ScAuHg in P4/mmm, on the lattice of ScAuAg / PET-OMAD-S (machine-learned potential) / GH 39.93 GPa / VRH Young's modulus 109.6 GPa / elastic tensor component C11 162.2 GPa / elastic tensor component C12 146.3 GPa / elastic tensor component C13 111.4 GPa / elastic tensor component C33 223.3 GPa
MgZn5S6 in C222, -2% strain applied along the [001] axis / r2SCAN meta-GGA / CBM effective mass 0.21 m0
CaZrN2 in R-3m / SevenNet-0 (machine-learned potential) / V/N 13.5 A^3/atom
B3N2As in R32 / rSCAN (remark: doubtful: it includes the strain energy of another functional's geometry) / enthalpy of formation -0.61 eV per atom
Mg5ZnSSe5 in R3 / HSE06 hybrid DFT / calculated band gap 3.52 eV
Mg2AgAlTe4 in I-42m / DFT-LDA (remark: doubtful: it includes the strain energy of another functional's geometry) / enthalpy of formation -0.55 eV per atom
HfTiVTe6 in P3m1 / rev-vdW-DF2 / enthalpy of formation -0.60 eV per atom
LaSmRh4Si4 in Cmmm, (010) plane strained biaxially by -1% / HSE06 hybrid DFT / density of states within about 0.2 eV of the Fermi energy 0.337 states/eV per atom / spin polarisation near the Fermi level 9.40 %
IrRhIn4 in P4/mmm / DFT (PBEsol) / density of states within about 0.2 eV of the Fermi energy 0.521 states/eV per atom
Zr6RuS in P-1 / DFT (PBEsol) / density of states within about 0.2 eV of the Fermi energy 0.656 states/eV per atom / GH 45.74 GPa / VRH Young's modulus 121.4 GPa / νH 0.327 / longitudinal wave speed cL in a polycrystal 5.054 km s⁻¹ / polycrystalline transverse sound velocity 2.564 km s⁻¹
RbLi3S2 in C2/m, under biaxial strain of +2.25% in the (100) plane, other dimensions fixed / HSE06 hybrid DFT / mean NN distance 2.535 Å / shortest Li–X distance (X in the first shell) 2.305 Å / longest Li bond length in the first coordination shell 2.838 Å
Cs2VBr4I2 in I4/mmm / DFT (PBEsol) / spin polarisation near the Fermi level 99.19 % / maximum spin magnetic moment on a single atom 1.056 μB
Li3PSe4 in Pmn21, -2.4% biaxial strain in the (010) plane, other dimensions held / HSE06 hybrid DFT / mean NN distance 2.301 Å / shortest P–X distance (X in the first shell) 2.195 Å / longest P bond length in the first coordination shell 2.201 Å
WCo2Zn in P4/mmm / PBEsol+DMFT / largest persistent d-electron local moment in the paramagnet 0.178 μB / largest instantaneous d-shell magnetic moment 1.427 μB / mass enhancement m*/m 1.385
antiperovskite Sr3SnO in Pm-3m, [110], [001] shear strain component = +3% / r2SCAN meta-GGA / energy relative to the unstrained structure 3.246 meV atom⁻¹ / shear stress 1.259 GPa
C24H16 in P21, at 4 gigapascals / r2SCAN+D3(BJ) / harmonic mean of the directional hole effective masses 1.592 m0
Ba2FePbO6 in Fm-3m / DFT (PBEsol) (remark: not the ground state) / density of states within about 0.2 eV of the Fermi energy 0.124 states/eV per atom / spin polarisation near the Fermi level -31.86 % / GH 72.05 GPa / VRH Young's modulus 183.5 GPa / maximum spin magnetic moment on a single atom 2.574 μB / νH 0.274
Ca2Ir2Al in Immm, -1.5% strain applied along the [001] axis / vdW-DF-C09 / density of states within about 0.2 eV of the Fermi energy 0.408 states/eV per atom
TaNbAu6Zn4 in P4/mmm, at 15 gigapascals / r2SCAN meta-GGA / V/N 15.0 A^3/atom
Cu6Sn in R-3m, +2.25% biaxial strain in the (10-10) plane / r2SCAN meta-GGA / εzz (z normal to the (10-10) plane) -2.971 %
MoIr3Pt4 in I4/mmm, at the lattice parameters of MoCo3Pt4 / r2SCAN meta-GGA / mean NN distance 2.677 Å / mean distance between the iridium site and the 12 closest atoms 2.703 Å
PtSbSe in P3m1 / PET-OMAD-S (machine-learned potential) / lowest optical-branch frequency at the BZ center (negative for an imaginary mode) 113.1 cm-1
B5N3As2 in Cm, -2% biaxial strain in the (001) plane / GFN1-xTB (tight binding) / V/N 8.4 A^3/atom
AuCuBr6 in P-3 / r2SCAN meta-GGA / enthalpy of formation -0.25 eV per atom